crystal; method; remark; result
amorphous arsenic-tellurium-selenium (46 at.% As, 49 at.% Te and 5 at.% Se); r2SCAN+rVV10; a learned potential made the glass; "ρ 5.355 g cm⁻³; E 20.9 GPa; mean coordination number ⟨r⟩ 2.55; mean bond length ⟨d⟩ 2.633 Å; ΔE_form 0.108 eV atom⁻¹"
amorphous Ti23.6Bi6.3W3.3O66.7; r2SCAN+rVV10; a learned potential made the glass; "ρ 5.376 g cm⁻³; E 87.5 GPa; mean cation coordination number 5.61; mean bond length ⟨d⟩ 2.013 Å; ΔE_form -2.86 eV atom⁻¹"
amorphous Si24.6Al13.2O48.5N13.7; r2SCAN+rVV10; a learned potential made the glass; "ρ 2.730 g cm⁻³; E 131 GPa; mean cation coordination number 4.11; mean bond length ⟨d⟩ 1.719 Å; ΔE_form -2.54 eV atom⁻¹"
amorphous Al55Mg45 oxide; a learned potential; -; "ρ 2.896 g cm⁻³; number density 85.94 atoms/nm³; mean cation coordination number 4.501"
amorphous Ti16Ta8Zr8O68; r2SCAN+rVV10; a learned potential made the glass; "ρ 5.424 g cm⁻³; E 115 GPa; mean cation coordination number 5.94; mean bond length ⟨d⟩ 2.010 Å; ΔE_form -3.30 eV atom⁻¹"
amorphous Si28.2Y12.1O30.5N29.3; r2SCAN+rVV10; a learned potential made the glass; "ρ 3.606 g cm⁻³; E 135 GPa; mean cation coordination number 4.67; mean bond length ⟨d⟩ 1.962 Å; ΔE_form -2.27 eV atom⁻¹"
amorphous Zr19.5Bi9.4Ti4.2Ge1.7O65.1; r2SCAN+rVV10; a learned potential made the glass; "ρ 6.196 g cm⁻³; E 95.1 GPa; mean cation coordination number 5.98; mean bond length ⟨d⟩ 2.141 Å; ΔE_form -2.95 eV atom⁻¹"
cobalt-hafnium glass (83 at.% Co and 17 at.% Hf); r2SCAN meta-GGA; a learned potential made the glass; "ρ 10.51 g cm⁻³; mean coordination number ⟨r⟩ 12.5; mean bond length ⟨d⟩ 2.615 Å; ΔE_form -0.0358 eV atom⁻¹"
amorphous phosphorus-selenium-sulfur (5 at.% P, 10 at.% Se and 85 at.% S); r2SCAN+rVV10; a learned potential made the glass; "ρ 2.235 g cm⁻³; E 10.1 GPa; mean coordination number ⟨r⟩ 2.04; mean bond length ⟨d⟩ 2.097 Å; ΔE_form 0.0535 eV atom⁻¹"
nickel-iron-cobalt-boron glass (28 at.% Ni, 27 at.% Fe, 23 at.% Co and 22 at.% B); r2SCAN meta-GGA; a learned potential made the glass; "ρ 7.943 g cm⁻³; mean coordination number ⟨r⟩ 12.1; mean bond length ⟨d⟩ 2.412 Å; ΔE_form -0.0244 eV atom⁻¹"
amorphous Al12.5La12.5Ta10.7O64.3; a learned potential; -; "ρ 6.029 g cm⁻³; number density 72.03 atoms/nm³; mean cation coordination number 5.934"
amorphous Zn20.1Ge11.4W6.4O62.1; r2SCAN+rVV10; a learned potential made the glass; "ρ 5.528 g cm⁻³; E 64.3 GPa; mean cation coordination number 4.45; mean bond length ⟨d⟩ 1.892 Å; ΔE_form -1.82 eV atom⁻¹"
amorphous Nb19.4Bi12.9O67.7; r2SCAN+rVV10; a learned potential made the glass; "ρ 6.208 g cm⁻³; E 62.6 GPa; mean cation coordination number 5.65; mean bond length ⟨d⟩ 2.111 Å; ΔE_form -2.39 eV atom⁻¹"
amorphous gallium-germanium-tellurium-selenium (27 at.% Ga, 5 at.% Ge, 47 at.% Te and 21 at.% Se); r2SCAN+rVV10; a learned potential made the glass; "ρ 5.159 g cm⁻³; E 23.9 GPa; mean coordination number ⟨r⟩ 2.94; mean bond length ⟨d⟩ 2.600 Å; ΔE_form -0.269 eV atom⁻¹"
amorphous Hf29.3Lu6.4Al4.4O29.9N29.9; r2SCAN+rVV10; a learned potential made the glass; "ρ 9.457 g cm⁻³; E 153 GPa; mean cation coordination number 5.61; mean bond length ⟨d⟩ 2.133 Å; ΔE_form -2.64 eV atom⁻¹"
amorphous germanium-tellurium (18 at.% Ge and 82 at.% Te); r2SCAN+rVV10; a learned potential made the glass; "ρ 5.471 g cm⁻³; E 20.3 GPa; mean coordination number ⟨r⟩ 2.52; mean bond length ⟨d⟩ 2.732 Å; ΔE_form 0.0839 eV atom⁻¹"